DFT results

orthorhombic La4GaAl3 [Pmm2, orthorhombic] was studied in r2SCAN, where its hull distance equals 37 meV/atom, its DOS at the Fermi level equals 0.62 per eV per atom and its bare linear specific-heat coefficient γ_b equals 11.60 mJ/(mol K²). Nb2Mn3Ni [R-3m] was studied in r2SCAN, where its hull distance equals 38 meV/atom. Within r2SCAN, monoclinic Na3Th2NpN6 [C2/m, monoclinic] is found to have a hull distance of 36 meV/atom. orthorhombic La6PN4 [Cmcm, orthorhombic] was studied in r2SCAN, where its hull distance equals 8 meV/atom, its cohesive energy of the solid equals 5.65 eV/atom, its DOS at the Fermi level equals 0.28 per eV per atom, its bare linear specific-heat coefficient γ_b equals 7.4 mJ/(mol K²) and its crystal density equals 6.57 g/cm^3.